Calculated properties

r2SCAN gives LiCdAl3As4 in P-43m a calculated band gap of 1.69 eV.